CdZnSe2 [I-42d], neutral Cd-on-Zn antisite, 32-atom cell, from the pure elements by r²SCAN+D4 → formation energy E$_{f}$ 0.28 eV
zinc-blende indium antimonide [No. 216], neutral missing Sb atom, Sb-rich case, periodic cell with 32 atoms by PET-OMat-S (machine-learned potential) → formation energy E$_{f}$ 2.09 eV
TaNb$_{2}$Mn$_{3}$ intermetallic [No. 123], neutral Nb-on-Ta antisite, 24-site supercell, all Δμ = 0 relative to the elemental phases by AM05 (remark: doubtful: it includes the strain energy of another functional's geometry) → formation energy E$_{f}$ 0.29 eV
Ba3SrMg4 [P4/mmm], neutral Mg vacancy (14-fold site), 32-atom cell, from the pure elements by WC (remark: doubtful: it includes the strain energy of another functional's geometry) → formation energy E$_{f}$ 1.23 eV
ZrTi$_{3}$Pd$_{12}$ intermetallic [No. 123], neutral missing Ti atom (site 1 of 2), 32-site supercell, all Δμ = 0 relative to the elemental phases by DFT (PBEsol) → formation energy E$_{f}$ 3.24 eV
TiTaWMo intermetallic [No. 216], neutral Ti-on-W antisite, 32-site supercell, all Δμ = 0 relative to the elemental phases by r²SCAN+SOC → formation energy E$_{f}$ -0.02 eV
palladium arsenide (Pd$_{3}$As) [No. 1], neutral As-on-Pd antisite (14-fold site), Pd-rich case, periodic cell with 32 atoms by DFT (r2SCAN) → formation energy E$_{f}$ 2.97 eV
Hf$_{2}$Fe$_{2}$Zn intermetallic [No. 127], neutral missing Zn atom, 30-site supercell, all Δμ = 0 relative to the elemental phases by DFT (r2SCAN) → formation energy E$_{f}$ 2.57 eV
cesium magnesium cadmium arsenide (CsMg$_{2}$Cd$_{2}$As$_{3}$) [No. 99], neutral missing Cs atom, 32-site supercell, all Δμ = 0 relative to the elemental phases by LAK (remark: doubtful: it includes the strain energy of another functional's geometry) → formation energy E$_{f}$ 3.03 eV
Ca$_{3}$Sn intermetallic [No. 176], neutral native Ca interstitial, Ca-rich case, periodic cell with 24 atoms by r²SCAN+D3(BJ)-ATM+SOC (remark: doubtful: it includes the strain energy of another functional's geometry) → formation energy E$_{f}$ 3.20 eV
Al$_{5}$PSb$_{4}$ [No. 44], neutral missing Al atom (next to 2 P and 2 Sb), 70-site supercell, all Δμ = 0 relative to the elemental phases by DFT (PBEsol) → formation energy E$_{f}$ 2.67 eV
francium potassium cadmium fluoride (Fr$_{2}$KCdF$_{6}$) [No. 87], neutral missing F atom (site 2 of 2), 30-site supercell, all Δμ = 0 relative to the elemental phases by DFT (r2SCAN) (remark: doubtful: a label or description may not fit the structure that was computed) → formation energy E$_{f}$ 0.69 eV